DFT results

[ωB97M-V/SMD//B3LYP-D4 with no outer waters] aqueous [Pt(C2H3N3)(OH)4(H2O)], octahedral, singlet, ligand bound by 1 ring N, protonated at ring N; ligand, in any protonation state: 1,2,4-triazole: ligand ring N–Pt Wiberg bond order = 0.38, smallest Wiberg bond order among the Pt–OH bonds = 0.46, maximum platinum–hydroxide bond order (Wiberg) = 0.60, WBI(Pt–OH₂) = 0.27